DFT results

Sn2Si5C (Cm) by GGA-PBEsol -> formation energy from the elements 0.21 eV/atom
In<sub>3</sub>Sc<sub>2</sub>YN<sub>6</sub> (Cm, #8) by rSCAN (remark: doubtful: it includes the strain energy of another functional's geometry) -> formation energy from the elements -1.01 eV/atom
(11-20)-oriented AgCo<sub>3</sub> surface (P-6m2, #187), slab thickness = 6.4 Å by HSE06 -> net magnetization 1.50 μB/atom
(001)-oriented MoNb<sub>2</sub> surface (I4/mmm, #139), slab thickness = 19.4 Å by LDA -> work function 3.43 eV
BaB<sub>2</sub>VO<sub>6</sub> (R-3, #148) by r²SCAN -> unit cell dimension a 5.020 Å, lattice constant c 16.20 Å
Ta4Nb2C3 (P3m1), neutral Ta-on-Nb antisite (site 1 of 2), 36-atom cell by GGA-PBEsol -> D(E) averaged from about 0.4 eV below to about 0.4 eV above E<sub>F</sub> 0.333 states/eV per atom
(110)-oriented AlOs surface (Pm-3m, #221), slab thickness = 12.7 Å by HSEsol -> work function 5.00 eV
(11-20)-oriented PtRuBaO<sub>6</sub> surface (P312, #149), slab thickness = 5.3 Å by r2SCAN+rVV10 -> CBM depth below vacuum 5.54 eV
InAlCuAgTe<sub>4</sub> (I-4, #82) by HSE06 -> volume per atom 30.7 Å^3/atom
VSe<sub>5</sub>, substitutional Nb impurity at the vanadium site in a sheet, 1/6 substitution by r²SCAN (remark: doubtful) -> work function 4.62 eV
Bi<sub>8</sub>Ni<sub>3</sub>Y<sub>4</sub> (P-4m2, #115) by r²SCAN -> D(E) averaged from about 0.4 eV below to about 0.4 eV above E<sub>F</sub> 0.543 states/eV per atom
WSSe (Pnma, #62), sheet, layer count 1 by rVV10 -> cleavage energy E<sub>cl</sub> 0.44 J/m^2